Calculated properties

At the PET-OMat-S (machine-learned potential) level, GeNiPdSi (Pm) shows a shear modulus (Hill average) of 51.65 GPa, a Young's modulus (Hill average) of 137.4 GPa, a Poisson's ratio (Hill average) of 0.330, a longitudinal speed of sound in a polycrystal of 5.150 km/s, a transverse speed of sound in a polycrystal of 2.592 km/s and an elastic Debye temperature of 356.1 K.
According to MACE-MPA-0 (machine-learned potential), AgAuPdSn (Pmn2<sub>1</sub>) has a shear modulus (Hill average) of 17.44 GPa, a Young's modulus (Hill average) of 49.28 GPa, a highest zone-centre vibration of the computed cell of 139.1 cm⁻¹, a Poisson's ratio (Hill average) of 0.413, a longitudinal speed of sound in a polycrystal of 3.127 km/s and a transverse speed of sound in a polycrystal of 1.206 km/s.
According to MACE-MPA-0 (machine-learned potential), PdPtGe2 (Pmc21) (1 + 1 superlattice) has a shear modulus (Hill average) of 42.24 GPa, a Young's modulus (Hill average) of 114.2 GPa and a highest zone-centre vibration of the computed cell of 213.2 cm⁻¹.
At the r2SCAN level, rock-salt ScN (Fm-3m) shows a shear modulus (Hill average) of 168.6 GPa, a Young's modulus (Hill average) of 400.4 GPa, an elastic constant C11 of 417.0 GPa, an elastic constant C12 of 111.4 GPa, an elastic constant C44 of 180.1 GPa and a Poisson's ratio (Hill average) of 0.187.
According to MEAM (force field), Co<sub>2</sub>MnNi (P3m1) has a shear modulus (Hill average) of 76.28 GPa, a Young's modulus (Hill average) of 201.2 GPa, an elastic constant C11 of 296.8 GPa, an elastic constant C12 of 137.0 GPa, an elastic constant C13 of 123.4 GPa and an elastic constant C33 of 302.9 GPa.
At the PET-OMat-S (machine-learned potential) level, GeHfS<sub>2</sub>SiZr (Pmm2) (1:1 superlattice) shows a shear modulus (Hill average) of 84.30 GPa, a Young's modulus (Hill average) of 206.4 GPa and a highest zone-centre vibration of the computed cell of 310.5 cm⁻¹.
At the PET-MAD-S 1.6 (machine-learned potential) level, GeSi<sub>3</sub>Ta<sub>4</sub> (Pmmm) shows a shear modulus (Hill average) of 89.07 GPa, a Young's modulus (Hill average) of 227.9 GPa and a highest zone-centre vibration of the computed cell of 426.2 cm⁻¹.
At the EAM (force field) level, TiWCo4 (F-43m) shows a shear modulus (Hill average) of 75.80 GPa, a Young's modulus (Hill average) of 201.2 GPa, an elastic constant C11 of 273.3 GPa, an elastic constant C12 of 154.1 GPa and an elastic constant C44 of 89.05 GPa.